According to r2SCAN ΔSCF on r2SCAN+rVV10 geometries, a surface Ga atom (bonded to H and 3 O; 0.9 Å below the adsorbate-free surface's top heavy atom) beside reacted trisilylamine (split into H8NSi3 (on O) and H (on Ga)) on amorphous InGaZnO₄ with a surface OH density of 6.9 nm⁻² (at a coverage of 0.86/nm²) (remark: its lab check passed, but had no case like this; one small patch, and a learned potential made the glass; the surface is metastable, as it has a lower form; other products may be lower) has a Ga 2p3/2 binding energy shift relative to the substrate peak of 0.24 eV, a Ga 2p3/2 XPS shift due to initial-state effects, measured from the substrate's own peak of -0.03 eV and a core-hole screening contribution to the Ga 2p3/2 BE shift relative to the substrate signal of 0.27 eV.
At the CCSD(T)//ωB97X-D3(BJ) level, the gas-phase ion-pair formation e⁻ + TaI5 → TaI4⁺ + I⁻ + e⁻ (remark: not checked against measurements) shows a thermodynamic energy threshold E_thr at 0 K of 5.46 eV.
At the DFT (PBEsol) level, F in an interstitial site at an edge ⟨a⟩ dislocation on the prismatic plane of Ti (P6₃/mmc, No. 194) (dislocation with 1/3⟨11-20⟩ Burgers vector on the (1-100) slip plane, line sense along [0001], supercell length 9.2 Å per defect along the line) (remark: the same calculation in r2SCAN missed its lab check in other metals) shows a defect–dislocation binding energy, positive for attraction of 0.27 eV.
At the transition-state theory with Eckart tunneling on CCSD(T)//ωB97X-D3(BJ) level, the gas-phase abstraction Nb(CH3)3Cl2 + H → Nb(CH3)3Cl + HCl (remark: not checked against measurements; its basis overbinds saddles with such heavy atoms, so the barrier is probably too low) shows a common logarithm of the high-pressure limiting rate coefficient in cm³ molecule⁻¹ s⁻¹ at 100 °C of -14.1, a common logarithm of the high-pressure limiting rate coefficient in cm³ molecule⁻¹ s⁻¹ at 200 °C of -13.3, a common logarithm of the high-pressure limiting rate coefficient in cm³ molecule⁻¹ s⁻¹ at 300 °C of -12.8 and a common logarithm of the high-pressure limiting rate coefficient in cm³ molecule⁻¹ s⁻¹ at 400 °C of -12.3.
At the DD-PBE0 on HSE06 geometries level, a scandium dopant on a silicon site in α-quartz SiO₂ (charge 0, spin 1/2, about C1 symmetry, nucleus: Si with 4 O at 1.59 to 1.63 Å, 4.18 Å from the atom with the most spin) (remark: HSE06, which gave the structure, may spread the hole too far; the isotropic part lacks core polarization) shows a ²⁹Si isotropic hyperfine coupling constant of 1.54 MHz and an anisotropic ²⁹Si hyperfine constant b (A∥ = a + 2b) of -0.25 MHz.
At the r2SCAN+rVV10 level, a shorted capacitor of wurtzite Al0.75Sc0.25N (0001) between Ni(111) electrodes (8 cation planes thick, ordered alloy with zigzag chains of the rarer cation, fcc Ni strained to fit the film, abrupt single-domain model, at the interface that the polarization points away from) (remark: not checked against measurements) shows a vertical distance between the outermost film cations and the electrode's surface plane of 2.38 Å, a rumpling of the electrode's first atomic plane of 0.21 Å, a QTAIM charge per unit area on the closer half of the electrode of 2.62 e/nm², a mean magnetic moment in the electrode's first plane of 0.78 μB, an avg. Bader charge, outermost film N of -1.97 e and a largest outward offset of the film's N from its terminal cation layer of 0.69 Å.
At the ωB97M(2)//PBE0-D3(BJ) level, the gas-phase reaction Fe(CO)4(PEt3) → Fe(CO)3(PEt3) + CO (remark: this method missed its lab check; the functionals disagree widely; far from the other functionals; a ground state's spin is unsure) shows a DH_298 (bond dissociation enthalpy) of 299.9 kJ/mol.
According to r2SCAN+rVV10, an unsupported 8-cation-layer HfO₂ (110) slab cleaved from the monoclinic P21/c phase (each face losing 1 O per 38 Å² and gaining 2 Cl for every O lost) (remark: not checked against measurements) has an E_surf (mean of both faces, relative to the crystal and free HCl and H2O at 0 K) of 0.88 J/m2, a relative energy ΔE with the bulk m-phase (P21/c) and isolated HCl and H₂O at 0 K as reference states of 259.2 meV per cation, a reaction energy relative to the bare film per O replaced by 2 Cl, consuming HCl and releasing H₂O (negative if favorable) of -2.419 eV, a magnitude of the vacuum-level step across the film of 0.00 eV and a change in ionization potential relative to the bare film (from the bulk VBM, averaged over both surfaces) of 2.67 eV.
At the PBE0-D3(BJ)//ωB97X-D3(BJ) level, the gas-phase dissociation NiCl2(AsH3) → NiCl(AsH3) + Cl (remark: not checked against measurements) shows a dissociation energy at 0 K of 3.08 eV.
At the PBEsol (partly with r2SCAN force constants) + T-matrix and Boltzmann transport level, a tantalum dopant on a carbon site in 4H-SiC (4H phase, Ta displaced from the quasi-cubic C site on relaxation, +1 charge state, without phonon-electron scattering, isotropic average) (remark: the same calculation in r2SCAN missed its lab check on dopants that give free carriers; the defect's scattering is probably a little low; from a small supercell, whose images affect the defect strongly) shows a concentration of defects at which the phonon thermal conductivity at 300 K falls by 10% of 7.3e+17 per cm³ and a concentration of defects at which the phonon thermal conductivity at 300 K falls by 50% of 1.6e+19 per cm³.
According to DFT (r2SCAN), Mg on Si's site next to Si on N's site in β-Si3N4 (P63/m) (charge -2, C1 but nearly Cs symmetry, local vibrational mode: the highest of 4 found about its light atoms, mostly of atoms other than the defect's Mg) (remark: further local modes may be missing) has a harmonic wavenumber shift Δν for ¹⁵N-for-¹⁴N substitution at one nitrogen atom 1.88 Å from the defect's magnesium of -31.1 cm⁻¹.
At the detailed balance with unit sticking on rev-vdW-DF2 level, the Si-terminated C49-TiSi₂(021) slab (cell edges a < c < b) with adsorbed SiI₃CH₃ (remark: this method missed its lab check on binding energies) shows a log10 k_des (s⁻¹) at 200 °C of 11.6, a log10 k_des (s⁻¹) at 300 °C of 12.5 and a log10 k_des (s⁻¹) at 400 °C of 13.1.